Calculated properties

Compound  Space group  Functional  Result
SnZnAg₂Te₄  I4̄, tetragonal  DFT-HSE06  theoretical minimum direct energy gap 0.90 eV; D_calc 5.83 g/cc; energy above the lowest-energy combination of other phases -13 meV/atom
V₂SiO₄  Fd3̄m, cubic  DFT-HSE06  ΔHf -2.72 eV per atom